Simulation summary

Task: estimate the transition-state theory with Eckart tunneling on CCSD(T)//ωB97X-D3(BJ) result for the gas-phase ligand exchange SiH2I2 + TiCl4 → SiHClI2 + TiHCl3 (remark: not checked against measurements; part of the path wasn't followed, so the barrier may be higher; its basis overbinds saddles with such heavy atoms, so the barrier is probably too low).
Answer: decadic logarithm of the reaction rate constant in cm³ per molecule per second at 100 °C in the high-pressure limit -30.0, decadic logarithm of the reaction rate constant in cm³ per molecule per second at 200 °C in the high-pressure limit -26.8, decadic logarithm of the reaction rate constant in cm³ per molecule per second at 300 °C in the high-pressure limit -24.8 and decadic logarithm of the reaction rate constant in cm³ per molecule per second at 400 °C in the high-pressure limit -23.3

Q: What does r²SCAN molecular dynamics give for a PKA on the N sublattice of GaN (No. 186) (wurtzite, PKA bonded to 4 Ga, 192-atom supercell at 0 K, recoil direction [-1 0.57 0.43 0.55], 33° from the direction to a bonded neighbor, impact parameter 1.1 Å with the Ga atom 1.6 Å ahead, single trajectory at a PKA energy of 17.2 eV)?
A: The excess potential energy over the defect-free crystal at t = 27.06 fs is 12.39 eV, the excess potential energy over the defect-free crystal at t = 39.56 fs is 13.79 eV, the excess potential energy over the defect-free crystal at t = 58.59 fs is 13.26 eV, the excess potential energy over the defect-free crystal at t = 86.89 fs is 13.08 eV, the excess potential energy over the defect-free crystal at t = 132.47 fs is 12.79 eV and the excess potential energy over the defect-free crystal at t = 195.63 fs is 11.94 eV.

Task: estimate the r2SCAN result for wurtzite AlN co-doped with Ga (8.33% of cation sites) and Y (8.33% of cation sites) (fully relaxed, one Al40Ga4Y4N48 SQS, uniform switching through the layered hexagonal (P6_3/mmc) structure) (remark: the same calculation in r2SCAN+rVV10 missed its lab check; real films switch at far lower fields).
Answer: E_c,int from the path's maximum slope, forward direction 32.2 MV/cm and intrinsic coercive field from max. dE/dP along the path, backward switching 31.5 MV/cm

Q: What does rev-vdW-DF2 give for the band of the C-C stretch of CH bonded to two C (mixed with the Si-C stretch of C bonded to two C and Si; bend of CH bonded to two C; the 3rd highest in wavenumber of 3 such; one mode per cell) at the reacting site after the step N-H* + SiPh(OMe)3 → N-SiPh(OMe)2* + MeOH on β-Si3N4(0001) with 6.0 NH2 and 6.0 NH per nm² (1.5 nm² cell) (remark: such values missed their lab check in r2SCAN+rVV10; the product may have lower forms)?
A: The harmonic wavenumber is 1108 1/cm.

Task: estimate the rev-vdW-DF2 result for CO adsorbed on Si-terminated Mo3Si(110) precovered with 17.0 O per nm² (1.35 nm² cell) (remark: this method missed its lab check on clean surfaces; the surface itself rearranges; the layer rearranges into a lower form than its reference; the search may have missed a lower arrangement of the layer; may include a further rebuilding of the surface).
Answer: adsorption energy ΔE_ads (exothermic negative) -0.78 eV and change in adsorbate binding energy from the clean surface (positive = weakened, negative = strengthened) 0.91 eV

Q: What does r²SCAN molecular dynamics give for a recoiling Si atom in Si2N2O (sinoite structure, axes c < b < a, bonded to 3 N and 1 O, 200-atom cell at 0 K, kicked along [-0.32 1 -0.84], 36° from pointing at a bonded neighbour, on a line that passes 1.0 Å from the O atom 3.6 Å ahead, one trajectory after a recoil of 61.6 eV)?
A: The final N_vac(N) is 0.00, the final N_vac(O) is 0.00, the final N_vac(Si) is 0.00, the residual misplaced atom count (interstitial, shifted or anti-site) is 2, the like-atom replacement count is 1 and the final distance of the primary recoil atom from its original lattice site is 2.9 Å.

Q: What does PBEsol + non-self-consistent spin-orbit coupling on rescaled r²SCAN geometries give for an isolated 0.86 nm thick (010) slab of PdSi (No. 62) (at 300 K, for charge transport in the [100] direction in a slab of 5 atomic planes) (remark: not checked against measurements)?
A: The ballistic Landauer conductance per width is 5.25 G₀/nm, the conductance per unit cross-section in the ballistic limit is 0.474 ×10¹⁵ S/m², the area-normalized ballistic conductance relative to bulk is 0.789 and the conductivity relative to bulk at the same constant relaxation time is 0.376.

Q: What does HSE06 give for K replacing Al in ordered In0.5Al0.5P (No. 115)?
A: The charge-state transition level (1-/2-) referenced to the VBM is 1.09 eV and the charge-state transition level (1-/2-) under the CBM is 1.18 eV.

Q: What does optB88-vdW//rev-vdW-DF2 give for the surface reaction CH3CH(CH3)NC(CH)NCH(CH3)CH3_ads → CH3CH(CH3)NC(C)NCH(CH3)CH3_ads + H_ads on CoSi2(110), Co/Si termination (remark: not checked against measurements)?
A: The ΔE of reaction with adsorbates at infinite separation is -0.02 eV.

Q: What does PBEsol on r²SCAN+rVV10 geometries give for rock-salt SrO with 1 Be for Sr in 16 formula units (stress-free, space group R3m, pseudocubic axes a ≤ b ≤ c) (remark: not checked against measurements)?
A: The a-axis Born effective charge averaged over the O atoms is -2.38 e, the ⟨Z*_bb⟩ of O is -2.38 e and the average c-axis Born charge of oxygen is -2.38 e.

Q: What does r2SCAN give for an O atom (neighbours Ga at 1.91 Å (which has 5 O), Ga at 1.96 Å (5 O), Ga at 1.99 Å (5 O); 2.78 Å from the defect) at interstitial H (charge -1; as H on metal; nearest metals Ga at 1.5 Å, Ga at 2.5 Å, Ga at 2.8 Å, Ga at 3.0 Å and Ga at 3.2 Å) in glassy Ga2O3 (remark: not checked against measurements; a learned potential made the glass; usually not the lowest form at this charge; includes a lasting rearrangement of the glass; without the cell's charged background, about 0.2 eV higher per unit of positive charge; with the core hole its sign may differ)?
A: The O 1s binding energy shift in the initial-state approximation, relative to the O mean in the pristine film is -0.73 eV and the O 1s BE shift (initial state only, same atom, defective minus pristine) is -0.89 eV.

Task: estimate the HSE06 on r²SCAN geometries result for an O atom (bonded to 2 In and 2 Zn; 2.44 Å from the defect) at an O vacancy holding one H (charge +1; as H on metal; the missing O was bonded to 2 In and 2 Zn; nearest metals Zn at 1.9 Å, In at 2.0 Å, Zn at 2.3 Å, In at 2.4 Å and Zn at 3.3 Å) in amorphous In-Zn-O with In:Zn = 1:2 (remark: such values missed their lab check; a learned potential made the glass).
Answer: oxygen-17 quadrupolar coupling C_Q -1.67 MHz

Task: estimate the r²SCAN with HSE06 band edges result for an O interstitial defect in ordered AlSb0.125As0.875 (No. 216) (ordered phase of the alloy, optimal growth conditions for incorporation, O chemical potential -5.15 eV relative to its elemental reference) (remark: a lower state may be missing; not checked against measurements).
Answer: formation energy at the VBM for charge state +2 3.20 eV, formation energy at the VBM for charge state +1 3.16 eV, formation energy at the VBM for charge state 0 3.61 eV, formation energy at the VBM for charge state -1 3.84 eV, formation energy at the VBM for charge state -2 4.46 eV and defect formation enthalpy with the Fermi energy at midgap 2.81 eV

Q: What does HSE06 on r²SCAN geometries give for an In atom (bonded to 6 O; 2.93 Å from the defect) at interstitial H (charge -1; as a hydroxyl; nearest metals Ga at 2.4 Å, Ga at 2.5 Å, In at 2.6 Å, In at 2.9 Å and Ga at 3.3 Å) in amorphous oxide with a metal composition of In:Ga:Zn = 3:2:1 (remark: such values missed their lab check, which had only other elements; a learned potential made the glass; metals trap two of the electrons, and in HSE06 such forms are almost never as stable as charge +1)?
A: The quadrupole coupling constant C_Q of ¹¹⁵In is 141 MHz.

Q: What does DD-PBE0 give for a single F-for-O substitution in an amorphous oxide with cation composition In:Ga:Zn = 1:1:2 (Fermi level at E_c, μ referenced to ½E[F2] and ½E[O2]) (remark: a learned potential made the glass; not checked against measurements)?
A: The formation energy standard deviation among defect sites, charge +1 is 0.30 eV.

Task: estimate the HSE06 on r²SCAN+rVV10 geometries result for polar Pca2₁ Hf0.5Zr0.5O2 with cation-site fractions of 12.5% Sc and 6.25% Mo (fully relaxed, single Hf13Zr13Sc4Mo2O64 SQS) (remark: not checked against measurements).
Answer: calculated band gap E_g (counting any defect levels) 3.03 eV

Task: estimate the HSE06 on r²SCAN geometries result for an O atom (bonded to 1 In and 2 Ga at 1.88 to 2.17 Å) in amorphous In-Ga-O with In:Ga = 1:1 (defect-free, melt-quenched sample 8) (remark: such values missed their lab check; a learned potential made the glass).
Answer: oxygen-17 quadrupolar coupling C_Q 4.67 MHz

Q: What does r²SCAN on HSE06 geometries give for Os replacing Al in alpha-Al2O3 (charge +1, spin 1, about C1 symmetry, nucleus: O with 3 Al at 1.85 to 2.00 Å and 1 Os at 1.99 Å, 1.99 Å from the atom with the most spin) (remark: not fully relaxed)?
A: The net spin within the atom's Voronoi cell is 0.066 electrons.

Q: What does r²SCAN+rVV10 give for the reaction O-H* + ZnEt2 → O-ZnEt* + C2H6 (first ligand exchange) on amorphous HfO2 with 6.7 OH per nm² (1.19 nm² cell) (remark: one patch of a glass that a learned potential made)?
A: The new Zn-O bond length in the product is 1.97 Å.

Task: estimate the r2SCAN result for monoclinic (P21/c) ZrO2 with Si on 3.12% of the cation sites and Sn on 3.12% of the cation sites (stress-free, one quasi-random Zr30SiSnO64 cell) (remark: not checked against measurements).
Answer: smallest pseudocubic lattice constant 5.171 Å, intermediate pseudocubic lattice parameter 5.176 Å and largest pseudocubic lattice parameter 5.371 Å

Q: What does DD-r²SCAN give for Sr on Zr's site next to Ti on Zr's site in monoclinic ZrO2 (P21/c) (in its lowest form at each charge) (remark: not checked against measurements)?
A: The lowest diagonal component of the elastic dipole tensor in its principal axes, for charge state -2 and a Fermi level at the valence band edge (positive if it swells the crystal) is 5.4 eV, the middle eigenvalue of the elastic dipole tensor, charge state -2, E_F at the valence band maximum (positive for lattice expansion) is 10.7 eV and the elastic dipole tensor, max. principal value (q = -2, E_F at VBM, > 0 for expansion) is 24.6 eV.

Task: estimate the harmonic transition-state theory on rev-vdW-DF2 result for the elementary step SiHF* + * → SiF* + H* on Pt(111) (remark: this method missed its lab check on barriers; the saddle is mainly another motion than the bond's breaking).
Answer: log10(k_f/s⁻¹) at 200 °C 12.0, log10(k_f/s⁻¹) at 300 °C 12.1, log10(k_f/s⁻¹) at 400 °C 12.2 and log10 k_b (s⁻¹ per site, unit coverages) at 300 °C 4.2

Q: What does PBEsol on HSE06 geometries give for Ga replacing Al next to Ca replacing Al in AlN (charge +1, spin 1, about C1 symmetry, nucleus: Al with 4 N at 1.85 to 1.91 Å, 3.93 Å from the atom with the most spin)?
A: The ²⁷Al C_Q is 4.85 MHz and the net spin within the atom's Voronoi cell is -0.001 electrons.

Task: estimate the harmonic transition-state theory on RPBE//rev-vdW-DF2 result for the reaction SiCl3N(CH3)2* → N(CH3)2* + SiCl3* on Si-terminated ZrSi2(021) (axes c < a < b) (remark: a lower path, on which other bonds change too, may exist; only an estimate, as no saddle converged).
Answer: log10 k_b (s⁻¹ per site, unit coverages) at 300 °C -9.8 and log10 of the fraction of gas-phase collisions with the surface that lead to reaction at 300 °C -24.3